{"compound": "TiAgB", "space_group": "P3̄m1", "method": "r2SCAN meta-GGA", "unscreened Drude ħω_p [eV]": 2.49, "lowest principal unscreened plasma frequency [eV]": 1.84, "first (lowest) plasmon energy [eV]": 10.18, "negative of the ratio of the real to the imaginary part of the permittivity at 633 nm": 0.56, "solar absorptance at zero transmittance [%]": 40, "visible light transmittance of a 10 nm film [%]": 38}
{"compound": "LiMgBr₃", "space_group": "C2/m", "method": "r2SCAN+rVV10", "Br 4p orbital occupancy per atom": 5.7, "mean energy of the filled bromine 4p states measured from the valence band edge [eV]": -1.46}
{"compound": "terbium dodecaboride (TbB₁₂)", "space_group": "Fm3̄m", "method": "r2SCAN meta-GGA", "Tb 5d orbital occupancy per atom": 2.0, "Tb 5d-band center vs. E_F (occupied states) [eV]": -4.65, "B 2p orbital occupancy per atom": 2.3, "B 2p-band center vs. E_F (occupied states) [eV]": -5.08}
{"compound": "YPtGa6", "space_group": "P4/mmm", "method": "r2SCAN meta-GGA", "mean Y Bader volume [Å^3]": 17.5, "mean Pt Bader volume [Å^3]": 23.1, "mean Ga Bader volume [Å^3]": 17.7}
{"compound": "La3Cu2Si3", "space_group": "Cmcm", "method": "r2SCAN meta-GGA", "interband part of Im ε(ω) at a photon energy of 0.5 eV": 46, "interband part of Im ε(ω) at a photon energy of 0.75 eV": 31, "interband part of Im ε(ω) at a photon energy of 1 eV": 20, "interband part of Im ε(ω) at a photon energy of 1.25 eV": 20, "interband part of Im ε(ω) at a photon energy of 1.5 eV": 20, "interband part of Im ε(ω) at a photon energy of 2 eV": 17}
{"compound": "TlZnAsSe₃", "space_group": "P2₁/m", "method": "r2SCAN+rVV10", "calculated bandgap [eV]": 1.1}
{"compound": "Cu₇Ag", "space_group": "P1̄", "method": "r2SCAN meta-GGA", "Cu 3d PDOS at E_F (states/eV/Cu atom)": 0.094, "Ag 4d PDOS at E_F (states/eV/Ag atom)": 0.053}
{"compound": "Sr₂Rh₄Sb₃", "space_group": "Cmce", "method": "r2SCAN meta-GGA", "volume [Å³/atom]": 21}
{"compound": "BaSrLuBiO₆", "space_group": "Pc", "method": "r2SCAN meta-GGA", "calculated smallest same-k valence-to-conduction gap with SOC [eV]": 2.44}
{"compound": "CrNbO4", "space_group": "P2/c", "method": "r2SCAN+U", "VB1–VB2 splitting in the spin channel of the VBM [eV]": 0.12}
{"compound": "Hf₂ReRh", "space_group": "Fm3̄m", "method": "r2SCAN meta-GGA", "mean Hf Bader volume [Å^3]": 12.8, "mean Re Bader volume [Å^3]": 23.2, "mean Rh Bader volume [Å^3]": 20.1}
{"compound": "CsFe(SeO₃)(SeO₄)", "space_group": "R32", "method": "r2SCAN+U", "maximum integrated spin magnetization within an atomic sphere [μB]": 3.98, "energy by which the best altermagnetic configuration is favored over the best non-altermagnetic one [meV per magnetic atom]": -13}